Computed values

With r2SCAN+D4, we obtain for I1 Nb1 O2 in P2_1/m a density of 5.34 g/cm³ and an energy above competing phases of -18 meV/atom.
Calculations on Al4 Ba1 Pt3 in P4/mmm with r²SCAN yield a density of 8.70 g/cm³, an energy above competing phases of 40 meV/atom, a cohesive energy of 5.16 eV/atom and a states at Fermi level of 0.41 per eV per atom.